DFT results

Q: What does HSE06 (partly with r2SCAN force constants) + T-matrix and Boltzmann transport give for the I_C defect in 3C-carborundum (defect charge +3, concentration 1e20 cm⁻³, carrier-phonon scattering not included) (remark: the same calculation in r2SCAN missed its lab check on dopants that give free carriers; the defect's scattering is probably a little low; may not be converged in the phonon mesh; from a small supercell, whose images affect the defect strongly)?
A: The 300 K lattice thermal conductivity with phonon MFPs boundary-limited to 20 nm is 28.4 W/(m K), the 300 K lattice thermal conductivity with phonon MFPs boundary-limited to 100 nm is 57.9 W/(m K) and the 300 K lattice thermal conductivity with phonon MFPs boundary-limited to 1000 nm is 87.9 W/(m K).

Q: What does PBEsol (partly with r2SCAN force constants) + T-matrix and Boltzmann transport give for the Ta_i defect in aluminium nitride (AlN) (direction-averaged, q = +5, n_def = 1e20 cm⁻³, carrier-phonon scattering not included) (remark: the same calculation in r2SCAN missed its lab check on dopants that give free carriers; the defect's scattering is probably a little low)?
A: The κ_lat at room temperature with defect-induced IFC changes alone (defect mass set to zero) is 111 W/(m K).

Task: estimate the HSE06 (partly with r2SCAN force constants) + T-matrix and Boltzmann transport result for the Mg_i defect in cubic diamond (carbon) (neutral charge state) (remark: the same calculation in r2SCAN missed its lab check; from a small supercell, whose images affect the defect strongly).
Answer: κ_lat(300 K) at a defect concentration of 1×10¹⁷ cm⁻³ 2590 W/(m K), phononic thermal conductivity at room temperature with 1 × 10¹⁸ defects per cubic centimeter 2380 W/(m K), κL at room temperature with 1 × 10¹⁹ defects/cm³ 1490 W/(m K) and κph (T = 300 K, N_def = 1 × 10²⁰ cm⁻³) 580 W/(m K)

Q: What does PBEsol (partly with r2SCAN force constants) + T-matrix and Boltzmann transport give for the N_O defect in sapphire (aluminum(III) oxide) (direction-averaged, q = -1, n_def = 1e20 cm⁻³, carrier-phonon scattering not included) (remark: the same calculation in r2SCAN missed its lab check on dopants that give free carriers)?
A: The κ_lat at room temperature with the defects modeled as pure mass disorder is 36.4 W/(m K).